Calculated properties

* wurtzite AlN co-doped with Ca (25% of cation sites) and Hf (25% of cation sites), no applied stress, one SQS realization with cell contents Al₂₄Ca₁₂Hf₁₂N₄₈: r2SCAN+rVV10 average QTAIM atomic charge of Al 2.48 e, average QTAIM atomic charge of Ca 1.44 e, average QTAIM atomic charge of Hf 2.29 e, average QTAIM atomic charge of N -2.17 e
* amorphous Ta2O5 with 4.7 OH per nm², bis(ethylcyclopentadienyl)ruthenium adsorbed on a full inhibitor layer of butanethiol (bound by BuSH + OH* → C4H9S* + H2O; 3.1 per nm²), 1.27 nm² cell, gas at 10 Pa: transition-state theory on r2SCAN+rVV10 (remark: not checked against measurements; one patch of a glass that a learned potential made; the slab has a lower form; with estimated vibrations) log10 of the equilibrium fractional coverage by the intact molecule at 250 °C, ignoring reactions -7.1
* dissociation of SbH₂(NCO) into SbH(NCO) and H in the gas phase: ωB97M-V//ωB97X-D3(BJ) (remark: not checked against measurements) energy required to break the bond at T = 0 K 2.68 eV
* OH/Si(111) (1 ML, atop), Cl atom (in Cl3Hf; bonded to Hf; one of 3 alike) of the adsorbed product of the step O-H* + HfCl4 → O-HfCl3* + HCl, θ = 0.87 nm⁻²: r2SCAN+rVV10 (remark: an idealized termination; the product may have lower forms) bond length d(Cl-Hf) 2.33 Å, z − z(top heavy atom of the adsorbate-free surface) 2.6 Å